PBEsol gives H(i)^{0} in KSrRhH6 (F-43m) (supercell of 36 atoms) a net spin moment of the cell of 0.926 μB and a largest spin moment on one atom of 0.159 μB.

LDA gives K2Li2SnTe4 (110) (Fmm2) (8.6 Å slab) an electron affinity of 4.27 eV.

PBEsol predicts that Mo6PtAl (P-4m2) has a density of states within about 0.4 eV of the Fermi level of 0.749 states/eV per atom.

OFR2 predicts that Vac(B)^{0} in ScNb2B6 (P-31m) (vs. pure elements, 54 atoms/cell) (remark: doubtful: it includes the strain energy of another functional's geometry) has a formation energy of 1.67 eV.

MACE-MPA-0 (machine-learned potential) gives FeAg6Cu2 (Fmmm) a bulk modulus of 95 GPa.

HISS gives Ca2MgS3 (010) (Immm) (13.8 Å slab) a calculated band gap of 4.33 eV.

PET-MAD-S 1.6 (machine-learned potential) predicts that WIr8 (I4/mmm) has a volume of 14.4 Å³/atom.

rev-vdW-DF2 gives Au(Ir) (next to 6 Ir, 2 Ru and 5 Si) in RuIr3Si2 (Pmc21) (substituted fraction x = 1/12) (remark: doubtful: it includes the strain energy of another functional's geometry) a substitution energy of 1.17 eV.

PBEsol predicts that S(I) (site 2 of 2) in InSnI3 (Cmcm) (substituted fraction x = 1/18) has a substitution energy of 0.97 eV.

HSE06 gives Rb2CaSn2Se4 (010) (C2/m) (8.3 Å slab) a calculated band gap of 1.76 eV.

PBEsol gives Se substituting for O (site 2 of 3) in SrVP2O8 (C2/m) (1 in 24) a net spin moment of the cell of 3 μB and a largest spin moment on one atom of 0.870 μB.

r2SCAN+D3(BJ) predicts that Mg2ScBiO6 (R3) has a calculated widest gap near the Fermi level of 2.721 eV and a calculated gap between filled and empty levels of 2.625 eV.

optPBE-vdW predicts that aluminum antimonide (P42/mnm) (remark: doubtful: it includes the strain energy of another functional's geometry) has a formation energy of -0.15 eV/atom. Experimentally, AlSb (F-43m) has a formation enthalpy of -50.4 kJ/mol (298 K).

PBEsol gives the (11-20) surface of hexagonal CsVCl3 (P63/mmc) (10.8 Å film) (remark: not the ground state) a surface energy of 0.18 J/m2.

PBEsol gives VNiSi (100) (Pnma) (11.8 Å slab) a mean distance to the nearest neighbour of 2.314 Å, a distance between the film's outermost nuclei of 11.55 Å and a shortest distance between two atoms of 2.211 Å.

r2SCAN+rVV10 gives a 2D slab of PtPd2Te3Se3 (R3) (1 monolayer) (remark: doubtful) an ionization potential of 4.86 eV.

LDA gives PdNiTe (010) (Pnma) (9.4 Å slab) a density of states within about 0.2 eV of the Fermi level of 0.620 states/eV per atom.

optB88-vdW predicts that Bi(Y) in M-yttrium tantalate (C2/c) (substituted fraction x = 1/8) (remark: doubtful: it includes the strain energy of another functional's geometry) has a substitution energy of 6.80 eV.

HISS gives Ti5Ni3 (P4/mmm) a calculated band gap of 0.00 eV.

MACE-MPA-0 (machine-learned potential) gives Ta2W5 (R-3m) an elastic constant C44 of 144.1 GPa, a Poisson's ratio (Hill average) of 0.330, a longitudinal speed of sound in a polycrystal of 5.284 km/s, a transverse speed of sound in a polycrystal of 2.662 km/s and an elastic Debye temperature of 348.3 K.

PBEsol gives Ba2GaSn6 (Fm-3m) a lowest optical phonon at the zone centre (negative if imaginary) of 55.35 cm⁻¹.

PBEsol gives a sheet of WMoS4 an ionization potential of 5.85 eV.

LDA predicts that La5Se4S (110) (I4/mmm) (6.0 Å slab) (remark: doubtful: it includes the strain energy of another functional's geometry) has a surface energy of 0.65 J/m2.

LDA gives Vac(Al)^{0} (next to 3 Al, 4 Pt and 3 Ru) in Ru3Pt4NiAl4 (Cm) (supercell of 36 atoms) a density of states within about 0.4 eV of the Fermi level of 0.761 states/eV per atom.

PBEsol gives CaY2Se4 (Imma) a calculated widest gap near the Fermi level of 0.938 eV and a calculated gap between filled and empty levels of 0.938 eV.

PBEsol gives Be4SbAsN6 (Cm) a static dielectric constant of 10.7.

r2SCAN gives TaRuCoGa (110) (F-43m) (6.4 Å slab) a density of states within about 0.2 eV of the Fermi level of 0.525 states/eV per atom, a spin polarisation near the Fermi level of -15.06 % and a largest spin moment on one atom of 1.280 μB.

r2SCAN+SOC predicts that Sb(Pd)^{0} in PdCu4Sb (F-43m) (supercell of 24 atoms) has a density of states within about 0.4 eV of the Fermi level of 0.293 states/eV per atom.

HSE06 gives a neutral K interstitial in KCaAs (P4/nmm) (24-atom cell, from the pure elements) (remark: doubtful: it includes the strain energy of another functional's geometry) a formation energy of 1.48 eV.

r2SCAN gives MgAu6Zn5 (001) (Immm) (6.6 Å slab) a calculated band gap of 0.00 eV.

vdW-DF3-opt2 gives Ni substituting for Au (site 1 of 3) in Au5Cu3 (Cmmm) (1 in 20) a density of states within about 0.4 eV of the Fermi level of 0.330 states/eV per atom.

r2SCAN predicts that Vac(Cs)^{0} in CsPdTe (C2/m) (vs. pure elements, 36 atoms/cell) has a formation energy of 2.38 eV.